Computed values

DFT (r2SCAN) predicts that CsRbHgGeSe4 (I-4) has a conduction-band effective mass of 0.36 m_0.